Simulation summary

| formula | case | functional | remark | rms width of the whole ESR spectrum from In, Ga and H hyperfine coupling [mT] | rms EPR linewidth ΔB_rms (whole pattern, In, Ga and H hyperfine structure, top-contributing nucleus left out) [mT] | spin participation number divided by the number of atoms in the cell (N ≈ 170) |
|---|---|---|---|---|---|---|
| amorphous InGaZnO_x (In/Ga/Zn molar ratio 2/3/1) | O vacancy holding one H (charge 0; as H on metal; the missing O was bonded to 2 In, 1 Ga and 1 Zn; nearest metals In at 2.0 Å, Zn at 2.2 Å, Ga at 2.4 Å, In at 2.9 Å and Ga at 3.5 Å) | HSE06 on r2SCAN geometries | not checked against measurements; a learned potential made the glass; it may ionize in a larger cell; this form is never the stable one in HSE06 | 104.9 | 63.0 | 0.036 |